First-principles data

HfBaP$_2$ (R-3m) | HSE06 | ΔH$_f$ -1.28 eV atom⁻¹
alpha-As$_2$Se$_3$, -3% uniaxial deformation along [001], cell otherwise fixed | r2SCAN+D3(BJ) | energy difference ΔE with respect to the unstrained lattice 6.891 meV per atom | uniaxial stress (tension positive) -2.888 GPa